Simulation summary

cubic TiN (Pm-3m) was studied in r2SCAN meta-GGA, where its E_f equals -0.86 eV/atom. Experiment gives TiN (cubic, Fm-3m) a formation enthalpy of -338 kJ/mol (298 K).

hexagonal CdO (P63mc) was studied in vdW-DF2, where its E_f equals -1.39 eV/atom. In the lab, CdO (fcc, Fm-3m) shows a formation enthalpy of -258.2 kJ/mol (298 K).

rhombohedral Pb3Hg4Se2Te5 (R3m) was studied in DFT (PBEsol), where its volume per atom equals 37.3 Å^3/atom.

Within EAM (force field), monoclinic Ag9Cu (C2/m) (+1% uniaxial deformation along [001]) is found to have a volume per atom of 16.6 Å^3/atom.

rhombohedral Cd7Se3Te4 (R3m) (+2.4% [1-100]/[0001] shear strain) was studied in r2SCAN meta-GGA, where its strain-induced change in total energy equals 0.746 meV atom⁻¹ and its τ equals 0.306 GPa.

Within DFT (PBEsol), ZnPb4S3Se2 (I4/mmm) is found to have a bulk modulus of 42 GPa.

monoclinic Mo6MnFeAl4C4 (Cm) (+0.8% uniaxial deformation along [010]) was studied in HSE06 hybrid DFT, where its calculated energy band gap equals 0.00 eV.

monoclinic Zr2Pd7 (C2/m) was studied in MACE-MPA-0 (machine-learned potential), where its minimum optical phonon frequency ω_min at the Γ point (imaginary modes negative) equals -88.82 1/cm.

Within HSE06 hybrid DFT, tetragonal BaAgPO4 (P-42c) is found to have a median energy of optical transitions of 12.75 eV and an E − E(I-4 ordering) of 44.60 meV atom⁻¹.

Within SevenNet-0 (machine-learned potential), tetragonal Cs2Ca2AsSb (P4mm) (remark: doubtful: it relaxed to a cell whose proportions differ from the given one's by over 8%) is found to have a minimum optical phonon frequency ω_min at the Γ point (imaginary modes negative) of 35.99 1/cm.

Within HSE06+D3(BJ), AsOF (P21) (started as P21) is found to have an E_f of -1.64 eV/atom.

cubic Ta7Ge (Pm-3) (in the unit cell of V7Ge) was studied in DFT (PBEsol), where its mean density of states in a window of roughly ±0.2 eV centred on E_F equals 0.737 states/eV per atom, its VRH shear modulus G equals 182.7 GPa, its E_Hill equals 494.1 GPa, its C11 equals 881.4 GPa, its C12 equals 394.9 GPa and its C44 equals 150.7 GPa.